First-principles data

According to r2SCAN+rVV10, CoCaP in P4/nmm, tetragonal has an EFG tensor eigenvalue V_zz for Ca of -0.99 ×10²¹ V/m², an EFG asymmetry parameter η at the Ca site of 0.00, a modulus of the calcium nuclear quadrupole coupling e²Qq/h of 0.982 MHz, a highest ν_NQR(Ca) of 0.210 MHz, an EFG tensor eigenvalue V_zz for Co of -1.57 ×10²¹ V/m² and an EFG asymmetry parameter η at the Co site of 0.00.